Crystal, System, Functional, Remark, Transition-state energy relative to the separated reactants [eV]
clean tungsten (110) surface, "reaction Hf(MeCp)2Me2 → Hf(MeCp)Me2* + MeCp* (Hf(MeCp)2Me2 = dimethylbis(methylcyclopentadienyl)hafnium) at a full inhibitor layer of acetic acid (bound by AcOH → C2H3O2* + ½ H2; 7.4 per nm²), less one molecule per cell,, 1.48 nm² cell", optB88-vdW//r2SCAN+rVV10, "not checked against measurements; a surface atom is drawn up, over an unknown barrier; from a constrained structure, not a true saddle; the inhibitors move aside, over an unknown barrier", 5.97